Calculated properties

With rVV10, we obtain for Hf₃SnS₈ [P3̄m1] a volume of 23.0 Å³ per atom.